First-principles data

Q: What does DFT (PBEsol) give for an AuCuSn8(100) slab (No. 21) (film 9.7 angstroms in thickness)?
A: The electronic density of states near the Fermi level (within about 0.2 eV) is 0.492 states/eV per atom.

Task: estimate the DFT (PBEsol) result for a HfTaNbC3(010) slab (No. 44) (film 9.0 angstroms in thickness).
Answer: γ_surf 1.7 J/m²

Q: What does DFT (r2SCAN) give for a neutral silver monovacancy (VAg) (site 3 of 6) in Ag10SbPS8 (No. 8) (supercell size: 40 atoms, reference: pure elements)?
A: The defect formation enthalpy ΔH_f is 0.5 eV.

Q: What does r2SCAN+D3(BJ)-ATM give for SnSi2O6 (No. 5)?
A: The average volume per atom is 14 Å^3/atom.

Q: What does DFT (PBE) give for SrCdSi3 (No. 107)?
A: The average volume per atom is 22 Å^3/atom.

Task: estimate the PBE+U result for diiron trioxide (No. 167).
Answer: maximum local spin moment 4.174 μB
When it is measured, the ordered moment is 4.9 μB (hematite, for Fe, bulk).

Task: estimate the WC result for Hf3ZrN4 (No. 139).
Answer: electronic density of states near the Fermi level (within about 0.4 eV) 0.310 states/eV per atom

Q: What does DFT (PBEsol) give for a delta-titanium(III) nitride(110) slab (film 4.5 angstroms in thickness) (remark: doubtful: it includes the strain energy of another functional's geometry)?
A: The γ_surf is 3.1 J/m².